{"compound": "intermediate formed when Pt(CH2CHCH2)2 undergoes gas-phase ligand exchange with AlCl3 to yield Pt(CH2CHCH2)Cl and Al(CH2CHCH2)Cl2", "system": "singlet state, after bond formation but before bond cleavage", "method": "r2SCAN-D4//ωB97X-D3(BJ)", "remark": "not checked against measurements", "ΔH(298 K) relative to separated reactants [kJ mol⁻¹]": -100.8}
{"compound": "aqueous [In(NCS)(H2O)5]²⁺", "system": "octahedral, singlet, ligand bound by 1 N; ligand, in any protonation state: thiocyanate", "method": "B3LYP-D4/C-PCM with 12 explicit outer waters", "average In–N bond distance to the ligand [angstrom]": 2.140, "mean In–O(aqua) distance [angstrom]": 2.215, "number of hydrogen bonds donated to outer-sphere water molecules": 10, "number of H-bonds accepted from outer-shell waters": 2}
{"compound": "bare ruthenium(0001)", "system": "reaction [C4H10O3P]H* + Hf(NEtMe)4 → [C4H10O3P]Hf(NEtMe)3* + HNEtMe (Hf(NEtMe)4 = tetrakis(ethylmethylamido)hafnium) at a full inhibitor layer of butylphosphonic acid (bound by BuPO3H2 → PC4H10O3* + ½ H2; 5.7 per nm²), less one molecule per cell,, A = 1.57 nm² per cell", "method": "r2SCAN+rVV10", "remark": "not checked against measurements; a chelated product may be lower; a product has no bond to the surface, and might desorb; the reference layer relaxed to a lower form; the separated products may be too high", "ΔE_r for non-interacting reactants going to non-interacting products [eV]": -0.40}
{"compound": "SiCl4 on the bare (110) surface of rutile TiO2", "system": "coverage 0.87 × 10¹⁴ cm⁻², molecular state", "method": "r2SCAN+rVV10", "remark": "not checked against measurements; depends on the slab's thickness; at best metastable, as a reacted form is lower in r2SCAN+rVV10", "E_ad (negative values indicate attraction to the surface) [eV]": -0.73}
{"compound": "α-cristobalite SiO2 (101) with silanol number α_OH = 4.9 nm⁻² (single silanols)", "system": "F atom (in F4P; bonded to P; F-P 1.55 Å; one of 2 alike) of reacted PF5 (split into F4HOP (with OH from the slab, with no bond to the surface) and F (on Si)), 0.61 nm⁻² coverage", "method": "HSE06 ΔSCF on r2SCAN+rVV10 geometries", "remark": "not checked against measurements; other products may be lower", "core-level shift (CLS) of F 1s with respect to the mean over the distinct F atoms bound to P in the free PF5 molecule [eV]": -1.15}
{"compound": "hydroxyl-covered MgO(111) bearing 13.1 bridge-bonded OH per nm²", "system": "Cl atom (bonded to Hf; accepting an H bond from O; one of 4 alike) of intact adsorbed HfCl4, 1.09 nm⁻² coverage", "method": "PBEsol ΔSCF on r2SCAN+rVV10 geometries", "remark": "its lab check passed, but had no case like this", "Cl 2p3/2 core-level binding energy (CLBE, from the surface's pre-adsorption vacuum level, aligned to one measured peak) [eV]": 200.78}
{"compound": "a-Ta2O5 (4.7 OH/nm²)", "system": "reaction MoCl5 → MoCl4* + Cl* at a full inhibitor layer of ethanol (bound by EtOH + OH* → C2H5O* + H2O; 4.7 per nm²), at a gas pressure of 10 Pa, in a 1.27 nm² simulation cell", "method": "transition-state theory on r2SCAN+rVV10", "remark": "not checked against measurements; an unconfirmed saddle; in the adsorbed product the ligand only bridges to the surface; one patch of a glass that a learned potential made; the product can fall back, so it assumes a further step that takes 1 s; the slab has a lower form; with estimated vibrations", "log10 of the net turnover frequency in s⁻¹ at 250 °C, neglecting competing reactions": -10.9, "log10 of the net turnover frequency in s⁻¹ at 400 °C, neglecting competing reactions": -11.4, "log10 of the net turnover frequency in s⁻¹ at 550 °C, neglecting competing reactions": -11.7}
{"compound": "BuSH adsorbed on bare C54-TiSi2(001)", "system": "coverage 0.64 per nm², intact", "method": "r2SCAN+rVV10", "remark": "not checked against measurements; the thin slab distorts; the surface is metastable, as it has a lower form", "E_ad (negative values indicate attraction to the surface) [eV]": -1.44}
{"compound": "hydroxylated α-Al2O3(0001) (15.3 bridging OH per nm²) with adsorbed SnCl4", "system": "coverage 0.73 × 10¹⁴ cm⁻², molecular state", "method": "rev-vdW-DF2//r2SCAN+rVV10", "remark": "not checked against measurements; a bond of the surface opens", "E_ad (negative values indicate attraction to the surface) [eV]": -0.99}
{"compound": "cubic indium(III) phosphide", "space_group": "#216", "system": "indium monovacancy (V_In), spin-polarized, total moment 2 μB at charge state -1 and 1 μB at charge state -2", "method": "HISS", "remark": "the same atoms are lower as another defect; the spin is unsure; the carrier changes its orbital on the way; such barriers missed their lab check, and real ones can be far lower", "Marcus barrier for electron capture in charge state -1 [eV]": 0.06, "Marcus hole-capture barrier, q = -2 [eV]": 0.15}
{"compound": "Sn-substituted InAs (F-43m, 3.7% Sn occupancy on the In site, 6.6×10²⁰ cm⁻³)", "system": "periodic impurities in the neutral charge state, lattice vectors from r2SCAN+rVV10 before doping", "method": "DFT-r2SCAN", "remark": "not checked against measurements", "Δ(E_F − E_CBM) on switching on spin-orbit coupling for the pristine host in the rigid-band approximation (RBA) at the same n-type carrier density [eV]": -0.002}
{"compound": "cell of 16 MgO formula units in the NaCl structure with 8 Be substituting for Mg", "system": "single SQS cell clamped at its stress-free shape and volume, P1 space group, pseudocubic setting with a ≤ b ≤ c, one domain, T = 0 K", "method": "DFT-PBEsol", "remark": "the same calculation in r2SCAN+rVV10 missed its lab check; the rock-salt cell is probably only metastable; r2SCAN+rVV10 misses the rise in permittivity seen in real (Be,Mg)O films", "average static dielectric constant": 13.7, "static κ along the a axis": 10.5, "static permittivity in the b direction": 17.4, "static ε_r along c": 13.2}
{"compound": "the reaction Ti(CH3)Cl2* + AlH3Cl* → TiH(CH3)Cl2* + AlH2Cl* on Al-terminated Al3Ti(110)", "method": "harmonic transition-state theory on RPBE//rev-vdW-DF2", "log10 k_fwd (s⁻¹ per site, unit coverages) at 200 °C": 9.6, "log10 k_fwd (s⁻¹ per site, unit coverages) at 300 °C": 10.2, "log10 k_fwd (s⁻¹ per site, unit coverages) at 400 °C": 10.6, "log10 of the site-normalized backward rate constant in s⁻¹ at unit coverages, 300 °C": 6.3}
{"compound": "the product complex of the gas-phase oxygen transfer RuOF4 + CO → RuF4 + CO2", "system": "singlet", "method": "ωB97M-V//ωB97X-D3(BJ)", "remark": "not checked against measurements", "ΔH(298 K) relative to separated reactants [kJ mol⁻¹]": -219.6}
{"compound": "wurtzite AlN", "space_group": "P63mc", "system": "Sn on Al's site, net spin 1 μB at charge 0 and 0 μB at charge -1", "method": "HISS + one-dimensional multiphonon theory with HSE06 coupling", "remark": "one charge is never the lowest (negative U); one vibration describes it poorly; near or past the s-wave limit, so it only shows fast capture; such values missed their lab check badly, and real capture can be far faster", "direct multiphonon electron capture cross-section at room temperature, charge state 0 [cm²]": 1.8e-13}
{"compound": "the gas-phase dissociative electron attachment e⁻ + SiCl2(NH2) → SiCl2 + NH2⁻", "method": "ωB97M-V//ωB97X-D3(BJ)", "remark": "not checked against measurements", "thermochemical threshold E_th(0 K) [eV]": 1.94}
{"compound": "the gas-phase dissociative electron attachment e⁻ + Hdmamp → dmamp⁻ + H", "system": "parent molecule: 1-dimethylamino-2-methyl-2-propanol, dmamp: 1-dimethylamino-2-methyl-2-propoxyl radical", "method": "ωB97M-V//ωB97X-D3(BJ)", "remark": "not checked against measurements", "thermochemical threshold E_th(0 K) [eV]": 2.52}
{"compound": "isolated neutral Xe–La diatomic system", "system": "lowest electronic state found, unrestricted calculation", "method": "scalar-relativistic MP2", "remark": "unlike r2SCAN's", "N↑ − N↓ at 3.75 Å separation": 1}
{"compound": "MoSi2", "space_group": "I4/mmm", "system": "slip by [100] on (013), between atomic planes 2.00 Å apart", "method": "LDA on r2SCAN geometries", "remark": "not checked against measurements", "γ_usf with in-plane atomic positions held fixed and relaxation along the plane normal [mJ/m²]": 3084}
{"compound": "isolated neutral Si–Bi diatomic system", "system": "pair energy minus the sum of the isolated-atom energies, lowest state found", "method": "scalar-relativistic MP2", "remark": "not checked against measurements", "interaction energy at a separation of 0.5 Å [eV]": 1726.5, "interaction energy at a separation of 0.6 Å [eV]": 984.3, "interaction energy at a separation of 0.7 Å [eV]": 598.1, "interaction energy at a separation of 0.8 Å [eV]": 367.9, "interaction energy at a separation of 0.9 Å [eV]": 228.8}
{"compound": "the reaction SiH2I* → SiH2* + I* on Ni/Si-terminated NiSi(010) (axes b < a < c)", "method": "harmonic transition-state theory on r2SCAN+rVV10//rev-vdW-DF2", "remark": "the same calculation in rev-vdW-DF2 missed its lab check on barriers", "log10 of the forward rate constant in s⁻¹ at 200 °C": 11.3, "log10 of the forward rate constant in s⁻¹ at 300 °C": 11.5, "log10 of the forward rate constant in s⁻¹ at 400 °C": 11.6, "log10 of the site-normalized backward rate constant in s⁻¹ at unit coverages, 300 °C": 2.4}
{"compound": "Rh(111) with one atom added on the surface", "system": "reaction Rh* + 2 HCl(g) + 2 PMe3(g) → RhCl2(PMe3)2(g) + H2(g) at the added Rh atom (originally bonded to 3 Rh), surface area of 1.55 nm² per cell", "method": "RPBE//r2SCAN+rVV10", "remark": "not checked against measurements; its electronic state is in doubt; r2SCAN+rVV10's magnetism here may be an artefact", "overall energy of reaction per atom etched [eV]": -2.38}
{"compound": "In2O3 in the amorphous phase", "system": "In atom (neighbours O at 2.11, 2.21, 2.22, 2.23, 2.45 and 2.51 Å; H at 1.92 Å; nearest metal In at 3.33 Å; 1.92 Å from the defect) at an O vacancy holding one H (charge -1; as H on metal; the missing O was bonded to 3 In; nearest metals In at 1.8 Å, In at 1.9 Å, In at 2.2 Å, In at 3.5 Å and In at 3.5 Å)", "method": "DFT-r2SCAN", "remark": "such values missed their lab check, which had only other elements; a learned potential made the glass; it may ionize in a larger cell; metals trap two of the electrons, and in HSE06 such forms are almost never as stable as charge +1", "¹¹⁵In C_Q [MHz]": 211, "electric field gradient asymmetry parameter": 0.47}
{"compound": "β-silicon nitride", "system": "defect pair of silicon on the nitrogen site and a nitrogen monovacancy (Si_N–V_N), charge-state-specific ground-state geometry", "method": "DFT-HSE06", "remark": "not checked against measurements", "minimum principal component of the elastic dipole tensor, charge state -2, Fermi level at the valence band maximum (positive for expansion) [eV]": -2.5, "intermediate principal double-force moment of the defect (elastic dipole, positive = expansive), charge -2, Fermi level at the top of the valence band [eV]": 19.4, "largest elastic dipole eigenvalue at charge -2, Fermi energy at the valence-band maximum (positive if the lattice expands) [eV]": 34.9}